Simulation summary

CaIr2Zn4 [I4/mmm]; r²SCAN+SOC; computed energy gap 0.00 eV
BeO [P42/mnm]; r²SCAN+D3(BJ)-ATM; computed largest eigenvalue gap in the neighborhood of the Fermi level 8.148 eV; computed E_gap (HOMO-LUMO) 8.148 eV; vs experiment: BeO (P63mc): band gap = 10.6 eV
AlB2-type MnB2, Cd_Mn defect, 1 out of 8; SevenNet-l3i5 (machine-learned potential); substitution energy 3.88 eV
RuI3 [No. 162], Sn_Ru defect, 1 out of 6; r²SCAN+rVV10; N(E) within ~0.4 eV of EF 0.744 states/eV per atom; spin polarization near the Fermi level -49.79 %; total magnetic moment per cell 3.987 μ_B; largest local magnetic moment (spin contribution) 0.693 μ_B
Nb2V3Fe [No. 194], (10-10) slab, d_slab = 12.9 Å; OFR2; N(E) within ~0.2 eV of EF 1.274 states/eV per atom
Rh3In [No. 59], (001) slab, d_slab = 9.5 Å; r2SCAN; N(E) within ~0.2 eV of EF 1.194 states/eV per atom
Pd2Se3 [No. 63], free-standing 2D crystal, thickness of 3 layers; HSE06+D3; cleavage energy 0.29 J/m²
HfZrTi2As2 [I4mm], neutral As-on-Zr antisite, 30-atom cell; PBEsol; N(E) within ~0.4 eV of EF 0.603 states/eV per atom